Calculated properties

We ran r²SCAN+rVV10//rev-vdW-DF2 on *AlHCl2 → *AlCl2 + *H on the Al/Ir-terminated IrAl(110) facet (remark: this method puts whole depositions too far uphill; a bond is so stretched that an adsorbate may be little more than its pieces) and found that its energy of reaction with all species adsorbed separately is 0.07 eV.
When a Cl atom (in Cl5Si2; bonded to Si; accepting an H bond from O; Cl-Si 2.10 Å; one of 2 alike) of the adsorbed product of the step O-H* + Si2Cl6 → O-Si(SiCl3)Cl2* + HCl (SiCl3 = trichlorosilyl) on hydroxylated (0001) surface of α-Al2O3 with a bridging OH density of 15.3 nm⁻² (coverage 0.73 per nm²) is calculated with r²SCAN on r²SCAN+rVV10 geometries (remark: the product may have lower forms), the Bader charge on Cl in the ground state is -0.75 e, the q_Bader(Cl) with the core hole (hole charge included) is -0.01 e and the gain in QTAIM electron population of the adsorbate due to the core hole (exaggerates the charge transfer) is 0.11.
When an O atom (bonded to 2 In and 1 Ga at 1.83 to 2.11 Å) in amorphous InGaZnO4 of low density (5.24 g/cm³) (defect-free, quenched sample 8) is calculated with r²SCAN with semicore states (remark: such values missed their lab check; a learned potential made the glass), the ¹⁷O quadrupolar coupling constant C_Q is 4.79 MHz.
When the reaction H3PO4 + SiH2(OH)(SiH3) → H2O + P(O)(OH)2(OSiH2SiH3) in aqueous solution (undissociated molecules at 1 mol/L in pure water, no explicit solvent) is calculated with ωB97M-V/C-PCM//B3LYP-D4 (remark: checked against only a few measurements), the Gibbs free energy change for the reaction at 25 °C is 4.2 kJ mol⁻¹.
We ran RPBE//rev-vdW-DF2 on the reaction Al(hfac)* → Al* + hfac* on Ru(0001) (hfac: hexafluoroacetylacetonate) (remark: this method puts whole depositions too far uphill) and found that its energy of reaction with all species adsorbed separately is 1.07 eV.
When the breaking of the silicon–silicon bond in SiH2(OH)-Si(SiH3)(GeH3)2 (a molecular model of SiGe) by the F⁻ ion in water (3 further explicit waters, etchant at 1 mol/L, associative path) is calculated with PBE0-D3(BJ)/SMD//B3LYP-D4 (remark: this method missed its lab check), the ΔG‡ at 25 °C (maximum rise in G from the reactants or any prior minimum) is 54.8 kJ mol⁻¹ and the lg(k/s⁻¹) per bond from Eyring theory at 25 °C and c(etchant) = 1 mol/L is 3.2.
When wurtzite GaN with Lu on 33.3% of the cation sites ((0001) film at 0% biaxial strain, one quasi-random Ga32Lu16N48 cell, single domain) is calculated with DFT (LDA) (remark: not checked against measurements), the piezoelectric constant e33 is 1.79 C m⁻², the piezoelectric constant e31 is -0.59 C m⁻², the piezoelectric constant e15 is -0.30 C m⁻² and the e31,f piezoelectric coefficient of a substrate-clamped film is -1.59 C m⁻².
When HfI4 adsorbed on clean copper (111) surface (0.88 nm² cell) is calculated with transition-state theory on rev-vdW-DF2//r²SCAN+rVV10 (remark: this method missed its lab check on desorption), the Arrhenius desorption activation energy of the intact molecule at 250 °C is 2.03 eV, the log10 of the rate coefficient for molecular desorption in s⁻¹ at 150 °C is -6.8, the log10 of the rate coefficient for molecular desorption in s⁻¹ at 250 °C is -2.1, the log10 of the rate coefficient for molecular desorption in s⁻¹ at 350 °C is 1.0 and the log10 of the rate coefficient for molecular desorption in s⁻¹ at 450 °C is 3.2.
When substitutional Sb on the Al site (Sb_Al) in Al7ScN8 [No. 8] (an ordered alloy, on the 2a site with 4 N neighbours at a mean 1.91 Å) is calculated with DFT-HSE06, the closest antimony–nitrogen distance, charge state -2 is 2.17 Å and the Δr(Sb) from the lattice site, q = -2 is 0.41 Å.
We ran r²SCAN with HSE06 band edges on As on Al's site in rhombohedral LaAlO3 [R-3c] (remark: r2SCAN misplaces the host's 4f levels; the host's gap may be too narrow) and found that its (+2/0) transition level above the valence band is 3.74 eV and its (+2/0) transition level below the conduction band is 1.58 eV.
We ran r²SCAN+rVV10//rev-vdW-DF2 on the reaction CH3CH2CO* → CH3CHCO* + H* on Co(0001) (remark: the same calculation in rev-vdW-DF2 missed its lab check) and found that its activation barrier relative to the adsorbed reactant is 0.74 eV.
We ran RPBE on RuAl [Pm-3m] (in shear on (112) along [11-1], other stresses relaxed) (remark: past the first instability in r2SCAN) and found that its true shear stress at a shear strain of 21% is 17.3 GPa, its true shear stress at a shear strain of 24.5% is 18.1 GPa, its true shear stress at a shear strain of 26.1% is 18.2 GPa, its true shear stress at a shear strain of 28% is 18.1 GPa and its true shear stress at a shear strain of 31.5% is 17.2 GPa.
When the B-Al pair (B_Si–Al_Si) in 4H-silicon carbide (4H polytype, charge 0, Cs symmetry, local vibrational mode: the highest of 3, mostly of atoms other than the defect's B, in a phonon gap) is calculated with HSE06 at r²SCAN's lattice (remark: its lab check passed, but had no case like this; the structure may be metastable in r2SCAN), the harmonic wavenumber is 729 cm^-1.
When loss of Br⁺ from gas-phase SbF2Br⁺ leaving neutral SbF2 is calculated with ωB97M-V//ωB97X-D3(BJ) (remark: not checked against measurements), the 0 K dissociation energy is 4.07 eV.
When a single gas-phase pair of neutral Ag and Re atoms (lowest electronic state found, relative to the separate atoms) is calculated with scalar-relativistic r²SCAN (remark: not checked against measurements), the interaction energy ΔE_int at 0.9 Å is 415.8 eV and the interaction energy ΔE_int at 1 Å is 254.2 eV.
We ran RPBE-D3//r²SCAN+rVV10 on CoCp(CO)2 adsorbed on bare bixbyite Y2O3(111) (coverage 0.52 per nm², intact) (remark: not checked against measurements) and found that its Ead (negative values indicate attraction to the surface) is -1.36 eV.
When Ru in an interstitial position (Ru_i) in monoclinic hafnia [No. 14] (net spin 1 μB at charge +1 and 0 μB at charge 0) is calculated with DFT-r2SCAN (remark: the host also self-traps holes; such barriers missed their lab check, and real ones can be far lower), the Marcus barrier for hole capture in charge state 0 is 1.34 eV.
We ran DFT-HSE06 on one N atom replacing one O atom in amorphous In-Zn oxide (In:Zn atomic ratio 2:1) (at an O site originally bonded to In at 2.10 Å, In at 2.18 Å, In at 2.26 Å, In at 2.26 Å) (remark: a learned potential made the glass; not checked against measurements, and a related check on crystals missed; the RPA puts such levels lower in energy; one site in one model) and found that its (+1/-1) transition level below the conduction band is 0.08 eV.
When surface decomposition of SiHI3* to SiI3* + H* on the Si termination of tetragonal-phase WSi2(112) is calculated with harmonic transition-state theory on RPBE//rev-vdW-DF2 (remark: further bonds break past the saddle), the log10 of the reverse rate constant in s⁻¹ at 300 °C, per site at unit coverages is -1.2 and the log10 of the probability of reaction per surface impingement from the gas at 300 °C is -8.9.
We ran ωB97M-V/C-PCM//B3LYP-D4 on the solution-phase process SiF3(N(SiH3)2) + H2O2 → SiF3(OOH) + SiH3(NHSiH3) (solvent: water) (undissociated molecules at 1 mol/L in pure water, no explicit solvent) (remark: checked against only a few measurements) and found that its Gibbs free energy change for the reaction at 25 °C is -1.8 kJ mol⁻¹.
We ran harmonic transition-state theory on RPBE//rev-vdW-DF2 on the reaction Mo((CH3)3CN)2(N(CH3)2)* → Mo((CH3)3CN)(N(CH3)2)* + (CH3)3CN* on Mo(110) (remark: the saddle has no imaginary mode on a rigid slab) and found that its log10 of the forward rate constant in s⁻¹ at 200 °C is 8.3, its log10 of the forward rate constant in s⁻¹ at 300 °C is 9.1, its log10 of the forward rate constant in s⁻¹ at 400 °C is 9.7 and its log10 of the reverse rate constant in s⁻¹ at 300 °C, per site at unit coverages is -3.8.
When an In atom (bonded to 6 O; to 5 O without the defect; 3.82 Å from the defect) at an O vacancy (charge 0; the missing O was bonded to 1 Ga and 3 Zn; nearest metals Zn at 1.4 Å, Zn at 1.6 Å, Zn at 2.0 Å, Ga at 2.5 Å and Zn at 2.9 Å) in amorphous multicomponent oxide with In, Ga and Zn cations in a mole ratio of 1:3:6 is calculated with DFT-r2SCAN (remark: such values missed their lab check, which had only other elements; a learned potential made the glass), the ¹¹⁵In C_Q is 210 MHz and the electric-field-gradient (EFG) asymmetry η is 0.14.
We ran transition-state theory on r²SCAN+rVV10 on the reaction OH* + Hacac → acac* + H2O (Hacac = acetylacetone (enol)) on hydroxylated monoclinic ZrO2(-111), with 4.5 bridging OH per nm² (1.33 nm² cell, gas at 10 Pa) (remark: this method missed its lab check on sticking probabilities; an upper limit; no saddle was found; with estimated vibrations) and found that its common logarithm of the net per-site reaction rate in s⁻¹ at 150 °C, competition from other reactions ignored is 4.4, its common logarithm of the net per-site reaction rate in s⁻¹ at 250 °C, competition from other reactions ignored is 4.3, its common logarithm of the net per-site reaction rate in s⁻¹ at 350 °C, competition from other reactions ignored is 4.3 and its common logarithm of the net per-site reaction rate in s⁻¹ at 450 °C, competition from other reactions ignored is 4.1.
When an O atom (bonded to 3 In and 1 Ga; 3.26 Å from the defect) at an O vacancy (charge +2; the missing O was bonded to 1 In, 1 Ga and 2 Zn; nearest metals Zn at 2.3 Å, In at 2.7 Å, Zn at 2.7 Å, Ga at 2.9 Å and Ga at 3.3 Å) in amorphous In-Ga-Zn oxide (In:Ga:Zn = 3:1:2) is calculated with HSE06 on r²SCAN geometries (remark: such values missed their lab check; a learned potential made the glass), the ¹⁷O quadrupolar coupling constant C_Q is 3.64 MHz.
When the reaction CH2CHC* → CHCHC* + H* on Mo/Si-terminated tetragonal MoSi2(110) is calculated with harmonic transition-state theory on RPBE//rev-vdW-DF2, the log10 of the forward rate constant in s⁻¹ at 200 °C is 1.6, the log10 of the forward rate constant in s⁻¹ at 300 °C is 3.6, the log10 of the forward rate constant in s⁻¹ at 400 °C is 5.0 and the log10 of the reverse rate constant in s⁻¹ at 300 °C, per site at unit coverages is 4.6.
When H in an interstitial position (H_i) in α-calcium fluoride is calculated with DD-RSH-CAM (remark: the host's gap may be too wide; this method missed its lab check), the (+1/-1) transition level above the valence band is 8.91 eV and the (+1/-1) transition level below the conduction band is 4.43 eV.
When the elementary step AlH(CH3)2I* + TaI4* → Al(CH3)2I* + TaHI4* on Al-terminated Al3Ta(110) is calculated with optB88-vdW//rev-vdW-DF2 (remark: this method puts whole depositions too far uphill), the energy of reaction with all species adsorbed separately is 0.00 eV.
We ran rev-vdW-DF2//r²SCAN+rVV10 on the reaction Hf(NMe2)4 → Hf(NMe2)3* + NMe2* (opening one of the surface's Si-N bonds; Hf(NMe2)4 = tetrakis(dimethylamido)hafnium) on Si3N4 (amorphous, 4.3 F and 4.3 NH per nm² of surface) (1.16 nm² cell) (remark: not checked against measurements; its edge-sharing tetrahedra may be unusually reactive; one patch of a glass that a learned potential made; the slab has a lower form) and found that its reaction energy before product desorption, relative to the separated reactants is -1.23 eV.
When a vacant oxygen site near the boundary between amorphous SiO2 and the (-201) face of β-phase Ga2O3 (1.0 Å into the β-Ga2O3 from interface 1, total charge 0, reaction: the O vacancy + H2 → 2 H on its cations) is calculated with r²SCAN+rVV10 (remark: one path at one site in one model; not checked against measurements), the IS energy referenced to the separated reactants, neutral site and gas-phase H2 is -0.05 eV, the apparent activation energy relative to the separated neutral site and gas-phase H2 is 1.68 eV and the final-state energy relative to the isolated neutral site and gas-phase H2 is -0.21 eV.
When SiCl3I* dissociation to SiCl3* + I* over Si-terminated TiSi(210) (lattice constants b < c < a) is calculated with optB88-vdW//rev-vdW-DF2 (remark: the same calculation in rev-vdW-DF2 missed its lab check), the activation barrier relative to the adsorbed reactant is 0.19 eV and the transition-state energy relative to the gas-phase reactant is -0.75 eV.
We ran RPA+rSE@PBEsol//r²SCAN+rVV10 on HfCl4 adsorbed on bare Si(111), with adatoms and rest atoms (2×2) (coverage 0.65 per nm², intact) (remark: not checked against measurements; partly dissociated, with a bond stretched by over 18%; at best metastable, as a reacted form is lower in r2SCAN+rVV10) and found that its Ead (negative values indicate attraction to the surface) is -1.43 eV.
We ran DFT-r2SCAN on an In atom (bonded to 5 O and 1 H; to 6 O without the defect; 1.86 Å from the defect) at an O vacancy holding two H (charge 0; as two H on metals; the missing O was bonded to 3 In and 1 Zn; nearest metals Zn at 1.9 Å, In at 2.1 Å, In at 2.2 Å, In at 2.7 Å and Zn at 3.2 Å) in a-In-Zn-O (cation ratio In:Zn = 1:1) (remark: such values missed their lab check, which had only other elements; a learned potential made the glass) and found that its ¹¹⁵In C_Q is 210 MHz and its electric-field-gradient (EFG) asymmetry η is 0.85.